According to HSE06, a normal C-C bond near the interface between SiO₂ and the polar faces of 4H-SiC (model 4) (1.1 Å into the 4H-SiC from interface 1, the Si face, (0001), of 4H-SiC against SiO2, at a site bonded to 1 C + 3 Si) (remark: one site in one model; this method missed its lab check) has a defect effective U parameter centered on charge state -1 of -0.64 eV.
According to HISS, N on O's site in amorphous InGaZnO4 (at an O site originally bonded to Ga at 1.93 Å, Zn at 1.95 Å, Ga at 1.97 Å) (remark: a learned potential made the glass; not checked against measurements, and a related check on crystals missed; a single hole may be bound too weakly; one site in one model; includes a lasting rearrangement of the glass) has an effective correlation energy U_eff of 0.78 eV.
At the r2SCAN level, a silicon vacancy (V_Si) near the interface of SiO₂ with (001)-oriented Si₀.₇₅Ge₀.₂₅ coherently strained to silicon (4.8 Å from interface 2 on the Si₀.₇₅Ge₀.₂₅ side, at a site with 1 Ge and 3 Si nearest neighbours) (remark: one site in one model; a nearby site is lower; a lower state of another sort isn't counted; the same calculation in HSE06 missed its lab check) shows a defect effective U parameter centered on charge state +1 of 0.21 eV and a defect effective U parameter centered on charge state 0 of 0.53 eV.
According to r2SCAN, interstitial H near the interface of SiO2 on Si(001) under 1.5% biaxial compression (5.7 Å inside a-SiO₂ from interface 1, coordinated by 1 O (q = +1) or 1 Si (q = -1)) (remark: one site in one model; the same calculation in HSE06 missed its lab check) has a defect effective U parameter centered on charge state 0 of -1.19 eV.
At the TASK level, an oxygen vacancy near the a-Al₂O₃/β-Ga₂O₃(-201) interface (layer: amorphous Al₂O₃, distance from interface 2: 2.6 Å, bonded atoms: 3 Al) (remark: one site in one model; includes a wider rearrangement of the stack; not converged with the cell's size; a lower structure may be missing; the same calculation in HSE06 missed its lab check) shows a defect effective U parameter centered on charge state +1 of -0.39 eV.
According to DD-PBE0, an interstitial O2 molecule in amorphous In-Ga-Zn oxide (In:Ga:Zn = 1:3:2) (at a site beside a void where it rests at charge 0 as a triplet O2 molecule, with O bonded to In at 2.39 Å, and O bonded to Zn at 2.41 Å) (remark: a learned potential made the glass; not checked against measurements, and a related check on crystals missed; one site in one model) has an effective correlation energy U_eff of 0.44 eV.
At the r2SCAN level, an O vacancy near the interface of HfO₂/SiO₂ on Si(110) (first SiO₂/a-HfO₂ interface (no. 2), 1.5 Å inside the HfO₂, site coordination 3 Hf) (remark: one site in one model; a lower structure may be missing; the same calculation in HSE06 missed its lab check) shows a defect effective U parameter centered on charge state +1 of 0.62 eV.
According to DD-PBE0, N on O's site in amorphous In-Ga oxide (In:Ga = 1:2) (at an O site originally bonded to Ga at 1.84 Å, In at 2.11 Å, In at 2.19 Å) (remark: a learned potential made the glass; not checked against measurements, and a related check on crystals missed; a single hole may be bound too weakly; one site in one model; includes a lasting rearrangement of the glass) has an effective correlation energy U_eff of -0.23 eV.
According to r2SCAN, an O vacancy near the interface of amorphous ZrO2 on amorphous SiO2 (3.1 Å into the amorphous SiO2 from interface 1, at a site bonded to 2 Si) (remark: one site in one model; the same calculation in HSE06 missed its lab check) has a defect effective U parameter centered on charge state +1 of -0.81 eV.
According to DD-PBE0, the +2 charge state of the peroxide created when holes self-trap in amorphous 2:1:1 In-Ga-Zn oxide (localized within a few Å of a VBM O site, initially with d(O–Zn) = 1.98 Å and d(O–In) = 2.15, 2.17, 2.32 Å) (remark: a learned potential made the glass; not checked against measurements, and a related check on crystals missed; a single hole may be bound too weakly; one site in one model; a lower form of another sort isn't counted) has an effective correlation energy U_eff of -1.22 eV.
According to HSE06, extra H atom at an interstitial site near the amorphous Al₂O₃/amorphous InGa₃Zn₂O₈ interface (0.6 Å inside a-InGa₃Zn₂O₈ from interface 1, coordinated by 1 O (q = +1) or 1 Zn (q = -1)) (remark: one site in one model; this method missed its lab check) has a defect effective U parameter centered on charge state 0 of -3.84 eV.
At the r2SCAN level, a vacant N site near the interface of Si₃N₄ on both polar faces of GaN (4.0 Å from the N-face GaN (000-1) interface (interface 2) into the amorphous Si₃N₄, bonded to 3 Si) (remark: one site in one model; not converged with the cell's size; the same calculation in HSE06 missed its lab check) shows a defect effective U parameter centered on charge state +2 of -1.03 eV.
At the r2SCAN level, H at an interstitial site near the interface between HfO₂/SiO₂ and strained Si₀.₇₅Ge₀.₂₅(001) (in-plane lattice parameter of Si) (0.6 Å into the amorphous SiO2 from interface 4, the lower (001) face of Si0.75Ge0.25 against SiO2, bonded to 2 Si at charge +1, bonded to 1 Si at charge -1) (remark: one site in one model; a lower state of another sort isn't counted; its depth differs with its charge; the same calculation in HSE06 missed its lab check) shows a defect effective U parameter centered on charge state 0 of -0.45 eV.
According to HISS, near-interfacial oxygen vacancy in the Al₂O₃/GaN(0001) system (3.2 Å from the N-face GaN (000-1) interface (interface 2) into the amorphous Al₂O₃, bonded to 3 Al) (remark: one site in one model; includes a wider rearrangement of the stack; not converged with the cell's size; a lower structure may be missing; the same calculation in HSE06 missed its lab check) has a defect effective U parameter centered on charge state +1 of 0.41 eV.
At the HISS level, interstitial O in amorphous In-Zn oxide (In:Zn = 1:3) (at a site where it rests at charge 0 as a peroxide ion, with O bonded to Zn at 1.94 Å, In at 2.17 Å, and O bonded to Zn at 1.98 Å, In at 2.24 Å, In at 2.63 Å) (remark: a learned potential made the glass; not checked against measurements, and a related check on crystals missed; a single hole may be bound too weakly; one site in one model; includes a lasting rearrangement of the glass) shows an effective correlation energy U_eff of -1.11 eV.
At the HSE06 (relaxed in HSE06) level, N on O's site in amorphous In-Ga-Zn oxide (In:Ga:Zn = 10:1:1) (at an O site originally bonded to Zn at 2.03 Å, In at 2.13 Å, In at 2.16 Å, In at 2.37 Å) (remark: a learned potential made the glass; not checked against measurements, and a related check on crystals missed; one site in one model; includes a lasting rearrangement of the glass) shows an effective correlation energy U_eff of -0.43 eV.
At the HSE06 level, extra H atom at an interstitial site near the amorphous Al₂O₃/amorphous SiO₂ interface (1.5 Å inside a-SiO₂ from interface 2, coordinated by 1 O (q = +1) or 1 Al (q = -1)) (remark: one site in one model; the H stays a proton, with its electrons on the stack's own atoms; this method missed its lab check) shows a defect effective U parameter centered on charge state 0 of -2.59 eV.
At the HSE06 level, nitrogen incorporated in place of oxygen in an amorphous Ga-Zn-O network (Ga-to-Zn ratio of 5 to 1) (3-fold O site, pre-defect bonds to Ga of 1.86/1.89/1.98 Å) (remark: a learned potential made the glass; not checked against measurements, and a related check on crystals missed; a single hole may be bound too weakly; one site in one model; may include the glass's own relaxation) shows an effective correlation energy U_eff of 0.30 eV.
At the HISS level, extra H atom at an interstitial site near the amorphous HfO₂/amorphous InGa₃Zn₂O₈ interface (d = 0.9 Å from interface 1 into a-InGa₃Zn₂O₈, bonding: 1 O (q = +1), 1 O (q = -1)) (remark: one site in one model; includes a wider rearrangement of the stack; the H stays a proton, with its electrons on the stack's own atoms; the same calculation in HSE06 missed its lab check) shows a defect effective U parameter centered on charge state 0 of -2.48 eV.
At the HSE06 (relaxed in HSE06) level, interstitial O in amorphous In-Zn oxide (In:Zn = 2:1) (at a site where it rests at charge 0 as a peroxide ion, with O bonded to In at 2.26 Å, In at 2.31 Å, In at 2.34 Å, and O bonded to In at 2.22 Å, In at 2.33 Å, Zn at 2.47 Å) (remark: a learned potential made the glass; not checked against measurements, and a related check on crystals missed; one site in one model) shows an effective correlation energy U_eff of -0.77 eV.
According to TASK, near-interfacial nitrogen vacancy in the Si₃N₄/Si(001) system (layer: amorphous Si₃N₄, distance from interface 1: 2.4 Å, bonded atoms: 3 Si) (remark: one site in one model; includes a wider rearrangement of the stack; not converged with the cell's size; the same calculation in HSE06 missed its lab check) has a defect effective U parameter centered on charge state 0 of -1.36 eV.
According to r2SCAN, N on O's site in amorphous In-Ga-Zn oxide (In:Ga:Zn = 3:2:1) (at an O site originally bonded to Ga at 1.85 Å, Ga at 1.88 Å, In at 2.20 Å) (remark: a learned potential made the glass; not checked against measurements, and a related check on crystals missed; a single hole may be bound too weakly; one site in one model) has an effective correlation energy U_eff of 0.60 eV.
According to HISS, O interstitial in amorphous Ga-Zn-O (Ga:Zn = 2:1) (site with a peroxide configuration at q = 0, one O bonded to two Ga (1.85, 1.97 Å), the other to Zn (2.03 Å) and Ga (2.13 Å)) (remark: a learned potential made the glass; not checked against measurements, and a related check on crystals missed; a single hole may be bound too weakly; one site in one model) has an effective correlation energy U_eff of -2.16 eV.
According to HSE06 (relaxed in HSE06), a-InGaZnO (In:Ga:Zn = 1:2:1) with one O atom replaced by N (O site, original bond lengths 1.99 Å (Zn), 2.16 Å (In), 2.18 Å (Ga), 2.23 Å (In)) (remark: a learned potential made the glass; not checked against measurements, and a related check on crystals missed; one site in one model) has an effective correlation energy U_eff of 1.43 eV.